First-principles data

- I₆In₂LiPu (R3): r²SCAN+U mean atomic volume 42 Å³ per atom
- Ta₅Zr (Cmmm): DFT-r2SCAN mean atomic volume 19 Å³ per atom
- K₃PaS₆V₂ (C2/m): DFT-r2SCAN mean atomic volume 23 Å³ per atom
- Al₁₁CaPd (C2/m): DFT-r2SCAN mean atomic volume 17 Å³ per atom
- Al₅Pd₂Y (Immm): DFT-r2SCAN mean atomic volume 18 Å³ per atom
- CCl₁₈Cs₂Zr₇ (R3̄): r²SCAN+rVV10 mean atomic volume 25 Å³ per atom
- ordered ZrAs₀.₅P₀.₅ (R3m): DFT-r2SCAN mean atomic volume 19 Å³ per atom
- AlCuZr₂ (Amm2): DFT-r2SCAN mean atomic volume 19 Å³ per atom